Simulation summary

According to SevenNet-l3i5 (machine-learned potential), BN in F-43m (+2.25% shear strain between [110] and [001]) has a strain-induced change in total energy of 3.265 meV per atom and a τ of 7.864 GPa. At the r²SCAN level, Mg3Zn2O5 in C2/m (-0.75% biaxial strain in the (010) plane) shows a strain-induced change in total energy of 1.266 meV per atom and a mean biaxial stress (tension positive) of -2.882 GPa. According to rVV10, Sr2H4SeS3 in Cm (-3% uniaxial strain along [001]) has a strain-induced change in total energy of 1.094 meV per atom and a uniaxial tensile stress (negative in compression) of -0.475 GPa. At the r2SCAN+SOC level, AgAu2TeSe3I in Cm (+3% uniaxial strain along [001], other dimensions held) shows a strain-induced change in total energy of 2.335 meV per atom and a uniaxial tensile stress (negative in compression) of 0.845 GPa. According to DFT-LDA, α-quartz GeO2 in P3121 (-3% biaxial strain in the (0001) plane) has a strain-induced change in total energy of 5.954 meV per atom and a mean biaxial stress (tension positive) of -2.647 GPa. At the r²SCAN level, ZnSe in R3m (-1% biaxial strain in the (0001) plane) shows a strain-induced change in total energy of 1.940 meV per atom and a mean biaxial stress (tension positive) of -1.388 GPa. According to GGA-PBEsol, ThTeF2 in Pmmn (-2.4% uniaxial strain along [001], other dimensions held) has a strain-induced change in total energy of 4.554 meV per atom and a uniaxial tensile stress (negative in compression) of -3.270 GPa. At the MEAM (force field) level, cubic AlN in F-43m (-3% uniaxial strain along [110]) shows a strain-induced change in total energy of 6.530 meV per atom and a uniaxial tensile stress (negative in compression) of -7.041 GPa. At the PET-OMAD-S+D3(BJ) (machine-learned potential) level, ordered Ga0.25Al0.75N in P-4m2 (-2.4% biaxial strain in the (001) plane) shows a strain-induced change in total energy of 10.81 meV per atom and a mean biaxial stress (tension positive) of -7.055 GPa. At the GGA-PBEsol level, K4ZnSb2 in R-3m (-2% biaxial strain in the (10-10) plane) shows a strain-induced change in total energy of 3.455 meV per atom and a mean biaxial stress (tension positive) of -0.644 GPa. At the r²SCAN level, InAl2N3 in P-3m1 (+1% uniaxial strain along [1-100]) shows a strain-induced change in total energy of 1.101 meV per atom and a uniaxial tensile stress (negative in compression) of 3.771 GPa. At the r2SCAN+SOC level, AgAlSe2 in P-4m2 (-1.5% biaxial strain in the (001) plane) shows a strain-induced change in total energy of 2.392 meV per atom and a mean biaxial stress (tension positive) of -1.044 GPa. At the PET-OMAD-S (machine-learned potential) level, ZrTiPt2Si2 in P-4m2 (-4.5% biaxial strain in the (001) plane, other dimensions held) shows a strain-induced change in total energy of 92.90 meV per atom and a mean biaxial stress (tension positive) of -20.84 GPa. According to r²SCAN, Ga3AlPAs3 in R3m (-1.2% biaxial strain in the (11-20) plane) has a strain-induced change in total energy of 3.425 meV per atom and a mean biaxial stress (tension positive) of -2.091 GPa. At the PET-MAD-S 1.6+D3(BJ) (machine-learned potential) level, BiSeBr in P63mc (+2.25% biaxial strain in the (0001) plane) shows a strain-induced change in total energy of 5.531 meV per atom and a mean biaxial stress (tension positive) of 1.230 GPa. At the r²SCAN level, cubic ZnTe (-1.5% biaxial strain in the (001) plane) shows a strain-induced change in total energy of 2.847 meV per atom and a mean biaxial stress (tension positive) of -1.083 GPa.